Simulation summary

compound  space group  theory  result
Ca2AlO3Cl  P4/nmm  r2SCAN+rVV10  E_hull 0.0 meV atom⁻¹; E_coh per atom 5.83 eV per atom; calculated density 3.36 g/cm3
MnTeS  P2/m  r2SCAN+rVV10  partial DOS of Mn 3d states at EF per eV and Mn atom 0.25; partial DOS of Te 5s states at EF per eV and Te atom 0.012; partial DOS of Te 5p states at EF per eV and Te atom 0.42; partial DOS of S 3p states at EF per eV and S atom 0.18
BaBiCuSe3  P21/m  r2SCAN+rVV10  energy separation between the two highest valence bands 0.17 eV
TlHgAuS2  P2/c  r2SCAN+rVV10  Tl 6s orbital occupancy per atom 1.9; occupied Tl 6s band center relative to the valence band maximum -4.93 eV; Tl 6p orbital occupancy per atom 1.0; Hg 5d orbital occupancy per atom 9.9; occupied Hg 5d band center relative to the valence band maximum -7.03 eV; Au 5d orbital occupancy per atom 9.5